Calculated properties

TlAgSnS3 (Pnma)
functional: r2SCAN meta-GGA
minimum Ag–S interatomic distance: 2.43 Å
minimum Sn–S interatomic distance: 2.50 Å
minimum Tl–S interatomic distance: 3.01 Å